[DFT (r2SCAN)] Cs₂NiCuAs₂ (space group Pmc2₁, #26), (010) surface plane: surface energy σ = 0.2 J m⁻²
[DFT (r2SCAN)] Sc₂SnC MAX phase, (10-12) surface plane: surface energy σ = 1.4 J m⁻²
[DFT (PBE)] Th3Ir (space group Pm-3m), (100) surface (remark: perhaps lowered by a distortion): surface energy σ = 0.3 J m⁻²
[DFT (r2SCAN)] CaYNi4 (space group F-43m), (111) surface, another cut: surface energy σ = 1.4 J m⁻²
[DFT (r2SCAN)] LaNi₂Be₂ (space group I4/mmm, #139), (112) surface plane, non-spin-polarized: surface energy σ = 1.2 J m⁻²
[DFT (r2SCAN)] Li2PdPb (space group F-43m), (110) surface: surface energy σ = 0.7 J m⁻²
[r2SCAN+rVV10] LaCu₂Ge₂ (space group I4/mmm, #139), (001) surface plane: surface energy σ = 1.7 J m⁻²
[DFT (r2SCAN)] CsIr₂Si₂ (space group Fddd, #70), (101) surface plane: surface energy σ = 0.6 J m⁻²